First-principles data

α-cristobalite SiO₂(101) surface with 4.9 single silanol groups per nm², band of the symmetric In-O stretch of OH bonded to In (mixed with the bend of OH bonded to In and Si; one mode per cell) at the reacting site before the step In-O-H* + HfCl4 → In-O-HfCl3* + HCl (earlier: InMe3 binds at O-H and loses Me as CH4, then H2O replaces the grafted group's Me with OH, releasing CH4 (twice)), cell covering 1.6 square nanometres by r2SCAN+rVV10 (remark: less sure, as it couples to atoms that were held) -> contrib. of named motion to band 56 %